DFT results

[HSE12s] InSbSe2 (10-10) surface (space group R-3m), 9.6 Å film: valence band maximum below the vacuum level = 4.46 eV